Simulation summary

According to r2SCAN, Mg7Zn (space group C2/m) has a cell volume per atom of 21.3 Å³/atom.

According to r2SCAN+D4, ThZnAsN (space group P4/nmm) has a cell volume per atom of 18.7 Å³/atom.